DFT results

compound	symmetry	case	theory	remark	A$_{iso}$(¹⁸¹Ta) [MHz]
monoclinic hafnium oxide	-	Ta atom occupying a Hf lattice site paired with interstitial H, charge -1, spin 1/2, about C1 symmetry, nucleus: Ta with 1 H at 1.79 Å and 7 O at 2.07 to 2.31 Å, part of the defect and with the most spin	PBEsol on HSE06 geometries	transition-metal guests' couplings missed their lab check; much of the isotropic part may be the PAW potential's error; the PAW potential made test molecules' isotropic parts too large; the orbital term is left out, and may be large; the isotropic part lacks core polarization	-305
diamond-cubic Ge	Fd-3m	Ta on Ge's site, at the measured lattice, charge -1, spin 1, about Td symmetry, nucleus: Ta with 4 Ge at 2.52 Å, part of the defect and with the most spin	DD-PBE0 on HSE06 geometries	transition-metal guests' couplings missed their lab check; much of the isotropic part may be the PAW potential's error; the PAW potential made test molecules' isotropic parts too large; the orbital term is left out, and may be large; the isotropic part lacks core polarization	-121